compound & space group & method & result \\
\hline
Nb6VAu & Cmmm & r²SCAN & states at the Fermi level 0.90 per eV per atom \\
Ba3 Cu9 Zn2 & Immm & r²SCAN & states at the Fermi level per eV per atom of its element (Ba 5d) 0.61; states at the Fermi level per eV per atom of its element (Cu 3d) 0.071; states at the Fermi level per eV per atom of its element (Zn 3d) 0.007 \\
Al3 B4 Lu1 O12 & R32 & r²SCAN & electron mass (in the ab plane) 5.7 m_e; electron mass (along c) 1.3 m_e \\
C16H48Si8 & P-1 & r2SCAN+rVV10 & formation energy -0.19 eV per atom \\